First-principles data

formula; space group; system; method; remark; result
the gas-phase reaction TeH(hmds) → Te + SiMe3(NHSiMe3); -; hmds: bis(trimethylsilyl)amido; PBE0-D3(BJ); "not checked against measurements; spin-orbit coupling is treated only roughly"; "reaction enthalpy at 298 K 53.1 kJ/mol; reaction entropy at 298 K and 1 bar 133 J/(mol K)"
the gas-phase reaction InH2(NHtBu) → InH + tBuNH2; -; -; PBE0-D3(BJ); -; "magnitude of the transition state's imaginary frequency 1267 cm-1; In-H distance in the transition state (breaking bond) 1.791 Å; In-N distance in the transition state (breaking bond) 2.204 Å; N-H distance in the transition state (forming bond) 1.637 Å"
monoclinic hafnium oxide; P21/c, no. 14; complex formed by a Sn dopant on a Hf site and an interstitial H atom, charge -1, C1 symmetry, local vibrational mode: the 2nd highest of 3; RPBE at r²SCAN's lattice; -; harmonic wavenumber 1339 cm-1
rock salt-type GaN:Mg,Ti (25% Mg, 25% Ti, relative to all cations); -; stress-free, one quasi-random Ga24Mg12Ti12N48 cell; r²SCAN+rVV10; -; "effective coordination number of N 5.8; mean bond length of N 2.113 Å"
SiH surface species on C54-TiSi2(131) with Si and Ti in the outermost layer (axis lengths a < b < c); -; -; optB88-vdW//rev-vdW-DF2; the same calculation in rev-vdW-DF2 missed its lab check; formation energy (against SiH4(g) and H2(g)) -0.89 eV
Ta2C; P-3m1; Si migration by the vacancy mechanism, on Ta's site, paired with a vacancy of Ta; RPBE on r²SCAN geometries; "not checked against measurements; activation energies built on it missed their lab check"; "migration barrier (within the (001) plane) 3.52 eV; upper bound on the migration barrier (in all three dimensions) 4.95 eV; top of the highest hop in which the guest moves (above the lowest guest-vacancy pair) 3.52 eV"
single gallium adatom on suspended monolayer InSe without defects; -; where it lands; r²SCAN+rVV10; this method missed its lab check; distance from the sheet's mid-plane 4.44 Å
solid In(C9H19N2)2Cl (C9H19N2 has SMILES CCC(=NC(C)C)[N-]C(C)C); -; molecular crystal, space group C2/c, 2 formula units per primitive cell, hypothetical packing copied from the Al analogue; rev-vdW-DF2; "this method missed its lab check on differences between like compounds; this functional's sublimation energies depend on the pseudopotentials"; "static sublimation energy (no vibrations) 130.9 kJ/mol; sublimation enthalpy at 298 K (estimated as the static energy minus 2RT) 126.0 kJ/mol; energy to separate the crystal into unrelaxed molecules 136.7 kJ/mol; energy change of a free molecule on relaxing from its shape in the crystal -5.7 kJ/mol"
amorphous mixed oxide of indium, gallium and zinc in the atomic proportions 1:3:6; -; "O atom (bonded to 1 Ga and 2 Zn; 3.10 Å from the defect) at interstitial H (charge -1; as a hydroxyl; nearest metals Ga at 2.4 Å, Zn at 2.5 Å, Zn at 2.6 Å, Zn at 2.7 Å and Ga at 2.9 Å)"; HSE06 on r²SCAN geometries; "such values missed their lab check; a learned potential made the glass; metals trap two of the electrons, and in HSE06 such forms are almost never as stable as charge +1; includes a lasting rearrangement of the glass; the sign means little, as η is near 1"; quadrupole coupling C_Q of ¹⁷O 4.50 MHz
aqueous-phase conversion of [Ru(C3H2O4)(H2O)4]⁺ to [Ru(C3H2O4)(OH)(H2O)3] with release of H⁺; -; ligand, in any protonation state: malonate; PBE0-D3(BJ)/SMD//B3LYP-D4 with 12 explicit outer waters; "the same calculation in ωB97M-V/SMD missed its lab check; the method's mean absolute error on like measurements is 2.2 log units"; pKa at 25 °C 4.4
gaseous TiCl2(acac); -; name: (acetylacetonato)dichlorotitanium; ωB97M-V//ωB97X-D3(BJ); "not checked against measurements; a ground state's spin is unsure; spin-contaminated"; adiabatic electron affinity 1.44 eV
the reaction CH3NCH2* → CH3NCH* + H* on Mo(110); -; -; harmonic transition-state theory on r²SCAN+rVV10//rev-vdW-DF2; the same calculation in rev-vdW-DF2 missed its lab check on barriers; "log10 of the forward rate constant in s⁻¹ (200 °C) 10.7; log10 of the forward rate constant in s⁻¹ (300 °C) 11.2; log10 of the forward rate constant in s⁻¹ (400 °C) 11.5; log10 of the backward rate constant in s⁻¹ (300 °C, per site at unit coverages) 3.6; log10 of the reaction probability per collision from the gas (300 °C) 0.0"
silyl-transfer reaction HfCl4 + SiH4 → Hf(SiH3)Cl3 + HCl in the gas phase; -; -; transition-state theory with Eckart tunneling on PBE0-D3(BJ)//ωB97X-D3(BJ); not checked against measurements; "log10 of the rate constant in cm³ molecule⁻¹ s⁻¹ (100 °C, high-pressure limit) -37.9; log10 of the rate constant in cm³ molecule⁻¹ s⁻¹ (200 °C, high-pressure limit) -32.4; log10 of the rate constant in cm³ molecule⁻¹ s⁻¹ (300 °C, high-pressure limit) -28.8; log10 of the rate constant in cm³ molecule⁻¹ s⁻¹ (400 °C, high-pressure limit) -26.2"
thermal ALD of Al3Ti on Al-terminated Al3Ti(110) from Ti(N(CH3)2)3Cp, then AlH(CH3)2; -; doses: 10 Pa for 2 s then 100 Pa for 10 s, with 5 s purges; a mean-field microkinetic model on RPBE//rev-vdW-DF2 (worse than guessing on published processes); "this model missed its lab check; the model has no sink for the precursor's carbon, so any that stays limits growth; the cycles deposit an excess of the co-reactant's metal, with solid C favoured; the co-reactant alone keeps depositing its own metal"; "net Al growth per cycle (300 °C) 24000 atoms/nm²; net Ti growth per cycle (300 °C) 0.00 atoms/nm²; net Al growth per cycle (400 °C) 25000 atoms/nm²; net Ti growth per cycle (400 °C) 0.00 atoms/nm²"
Si(100)-(2×1):H (one H on each dimer atom) with 5.1 H per nm² replaced by Br; -; reaction H(surface) + HBr(g) → Br(surface) + H2(g), 1.18 nm² cell; HSE06//r²SCAN+rVV10; r2SCAN+rVV10 missed its lab check on metals; "mean reaction energy (from zero up to this coverage) -0.66 eV; mean reaction energy (from 3.4 per nm² up to this coverage) -0.56 eV"
aqueous-phase Si–Br bond breaking induced by the HF2⁻ ion in SiH(SiH3)2–Br (model cluster for halogen-etched silicon); -; 3 further explicit waters, etchant at 1 mol/L, associative path; ωB97M-V/C-PCM//B3LYP-D4; "this method missed its lab check; the change with temperature is unreliable"; log10 of the Eyring rate per bond in s⁻¹ (80 °C, 1 mol/L of etchant) 1.9